DFT results

PET-MAD-S 1.6 (machine-learned potential) run on MgCN2 [R-3m], +1% biaxial strain in the (11-20) plane finished: lattice thermal conductivity (κ_xx + κ_yy + κ_zz)/3 at 300 K = 20.96 W/(m·K), lattice thermal conductivity perpendicular to the c axis at 300 K = 19.56 W/(m·K), lattice thermal conductivity κ_L along c at 300 K = 23.75 W/(m·K), average κ_L at 300 K (isotopically pure) = 21.70 W/(m·K)
r²SCAN run on NiPtCu8 [P4/m] finished: a-axis lattice constant = 5.690 Å, length of lattice vector c = 3.635 Å, ρ = 10.75 g/cm³, mean NN distance = 2.502 Å, shortest Pt–neighbor distance in the first coordination shell = 2.592 Å, d_max from Pt to its first coordination shell = 2.594 Å
vdW-DF3-opt2 run on CoGe2 [Cmce], +3% biaxial strain in the (100) plane, other dimensions held finished: electronic density of states near the Fermi level (within about 0.4 eV) = 0.546 states/eV per atom
r²SCAN run on Li3PSe4 [Pmn21, no. 31], under 3 GPa finished: frequency of the lowest Γ-point optical mode (negative values denote imaginary frequencies) = 36.18 cm-1, ⟨ε_∞⟩ = 4.842, static refractive index n(0) averaged over directions = 2.200